1. TiRe$_{4}$N$_{3}$ (P-6m2, no. 187): revTPSS density 15.95 g/cm³, states at Fermi level 0.26 per eV per atom
2. SrBeI$_{4}$ (Pnna, no. 52): r2SCAN+rVV10 lattice thermal conductivity along a at 300 K by the Boltzmann equation in r2SCAN 0.77 W/(m K), lattice thermal conductivity along b at 300 K by the Boltzmann equation in r2SCAN 0.66 W/(m K), lattice thermal conductivity along c at 300 K by the Boltzmann equation in r2SCAN 0.46 W/(m K), free path beyond which half of the heat is carried at 300 K by the Boltzmann equation in r2SCAN 15.4 nm, mean lattice thermal conductivity with one isotope of each element at 300 K by the Boltzmann equation in r2SCAN 0.63 W/(m K), share of the heat-carrying phonons' scattering that is by four-phonon collisions at 300 K by the Boltzmann equation in r2SCAN 9.0 %
3. TeI2 (P42/mnm): r2SCAN meta-GGA volume 52.7 Å³ per atom
4. Ni$_{11}$GaGe$_{6}$O$_{24}$ (P-3m1, no. 164), (10-10) surface: r2SCAN meta-GGA work function 5.32 eV
5. marcasite-type FeP2 (Pnnm): HSE06 hybrid DFT calculated least direct gap 2.05 eV
6. SrTm$_{5}$MgS$_{8}$ (Immm, no. 71), (001) surface: r2SCAN meta-GGA surface energy 0.61 J/m²
7. SrHg$_{3}$Ti$_{4}$O$_{12}$ (R-3, no. 148): r2SCAN meta-GGA electronic permittivity by r2SCAN 6.62
8. Mg$_{2}$Ti$_{3}$O$_{8}$ (C2/m, no. 12): r2SCANh calculated least direct gap 3.97 eV, density 3.80 g/cm³, energy above competing phases 65 meV/atom